First-principles data

Crystal; Space group; Functional; Remark; Mixing energy relative to YH₃O₃ and InH₃O₃ in the P63/m structure [meV/atom]
YInH₆O₆; #174; B3LYP; doubtful: it includes the strain energy of another functional's geometry; 28.46